Calculated properties

## Si-Si bond oxidation of SiH(OSiH$_3$)(SiH$_3$)-SiH$_3$ (cluster model of silicon's native oxide) by H$_2$O$_2$ with HCl in aqueous solution, 3 more explicit waters, c(etchant) = 1 mol/L, etchant preassembled, oxidation in one step
ωB97M-V/SMD//B3LYP-D4 results
remark: this method missed its lab check
gas-phase electronic part of the Gibbs energy barrier at 25 °C: 120.6 kJ/mol
continuum solvation part of the Gibbs energy barrier at 25 °C: -58.0 kJ/mol
zero-point part of the Gibbs energy barrier at 25 °C: -4.2 kJ/mol
thermal enthalpy part of the Gibbs energy barrier at 25 °C: -0.4 kJ/mol
entropic (-TΔS) part of the Gibbs energy barrier at 25 °C: 55.2 kJ/mol

## aqueous oxidation of the Si-Sb bond of SiF3-SbH2 (a cluster model of antimony-doped silicon) by peracetic acid, stepwise oxidation mechanism, 3 additional explicit waters, etchant concentration 1 mol/L
ωB97M-V/SMD//B3LYP-D4 results
remark: this method missed its lab check
gas-phase electronic part of the Gibbs energy barrier at 25 °C: 47.5 kJ/mol
continuum solvation part of the Gibbs energy barrier at 25 °C: -56.5 kJ/mol
zero-point part of the Gibbs energy barrier at 25 °C: 2.7 kJ/mol
thermal enthalpy part of the Gibbs energy barrier at 25 °C: -1.8 kJ/mol
entropic (-TΔS) part of the Gibbs energy barrier at 25 °C: 58.1 kJ/mol

## Sn–O bond-breaking step in the wet etching of SnO$_2$ (modeled by the Sn(OH)$_3$-OSn(OH)$_3$ cluster) by aqueous HO$_2$⁻ with retention of the etchant's O–O bond, pathway with the entering group first bound to the metal, at 1 M etchant with 3 more explicit waters
ωB97M-V/SMD//B3LYP-D4 results
remark: this method missed its lab check; rough, as its top isn't a saddle; the metal has fewer neighbors than in many solids, so may react far more easily than its film; the metal may hold too few waters; ωB97M-V's barriers on metals are below measured ones; forms with a further bridge, which can be much lower, were left out
gas-phase electronic part of the Gibbs energy barrier at 25 °C: 53.1 kJ/mol
continuum solvation part of the Gibbs energy barrier at 25 °C: -6.8 kJ/mol
zero-point part of the Gibbs energy barrier at 25 °C: -1.8 kJ/mol
thermal enthalpy part of the Gibbs energy barrier at 25 °C: -0.5 kJ/mol
entropic (-TΔS) part of the Gibbs energy barrier at 25 °C: 0.8 kJ/mol

## silicon–hydrogen bond cleavage by the NH$_2$O⁻ ion in water for silicon modeled as a Si(SiH$_3$)F$_2$-H cluster, plus 3 explicit H2O, etchant conc. 1 M, proceeding associatively
ωB97M-V/SMD//B3LYP-D4 results
remark: this method missed its lab check
gas-phase electronic part of the Gibbs energy barrier at 25 °C: 102.7 kJ/mol
continuum solvation part of the Gibbs energy barrier at 25 °C: -37.1 kJ/mol
zero-point part of the Gibbs energy barrier at 25 °C: -13.1 kJ/mol
thermal enthalpy part of the Gibbs energy barrier at 25 °C: -3.1 kJ/mol
entropic (-TΔS) part of the Gibbs energy barrier at 25 °C: 10.2 kJ/mol